First-principles data

Compound & System & Method & Remark & Transition level above valence band of amorphous InGa3Zn2O8 (+6/+4) [eV] \\
\hline
C_O point defect close to the interface of amorphous Al2O3 on amorphous InGa3Zn2O8 & in the amorphous InGa3Zn2O8, 1.0 Å away from interface 1 & HISS & one site in one model; one charge is only metastable; the glass itself may hold the carrier; a nearby site is lower; a lower state of another sort isn't counted; includes a wider rearrangement of the stack; an unsure charge correction; the same calculation in HSE06 missed its lab check & 4.06 \\